r2SCAN meta-GGA gives the V_Au× defect in Au₂Cu₃ in R-3m (35-atom simulation cell) a density of states within about 0.4 eV of the Fermi level of 0.272 states/eV per atom.